{"formula": "2H-AlN", "case": "Mg incorporated on the Al sublattice next to Mg incorporated on the Al sublattice, charge 0, spin 1, about Cs symmetry, nucleus: Al with 4 N at 1.87 to 1.91 Å, 2.93 Å from the atom with the most spin", "xc": "PBEsol on HSE06 geometries", "quadrupole coupling eQVzz/h of ²⁷Al [MHz]": 4.29, "net spin on the atom (in its Voronoi cell) [electrons]": 0.001}